Calculated properties

We ran HSE06 on r²SCAN geometries on a knocked-on silicon atom in Si2N2O (sinoite structure, axes c < b < a, bonded to 3 N and 1 O, 200-atom cell at 0 K, kicked along [-0.25 0.69 1], 46° from pointing at a bonded neighbour, on a line that passes 0.5 Å from the O atom 3.3 Å ahead, one trajectory after a recoil of 46.9 eV) (remark: not checked against measurements) and found that its highest potential energy of any trajectory frame, referenced to the ideal crystal is 35.38 eV.